First-principles data

At the r2SCAN+rVV10 level, the reaction GaCl(g) → GaCl* (adsorption of a growth species) on H-passivated InP(001) 2×2 surface (one H on each dimer, 1.39 nm² cell) shows a shortest bond from the adsorbed Ga to the surface's P of 2.66 Å, a Hirshfeld charge of the adsorbed Ga atom of 0.17 e and a Hirshfeld charge of the adsorbed Cl atom of -0.25 e.